C3HfTa2 (No. 71) by PET-OMAD-S (machine-learned potential) => Voigt–Reuss–Hill shear modulus 162.1 GPa, VRH-averaged elastic modulus E 408.2 GPa, νH 0.259, aggregate compressional wave velocity VP 5.943 km/s, polycrystalline transverse sound velocity 3.388 km/s, θD from elastic constants 499.6 K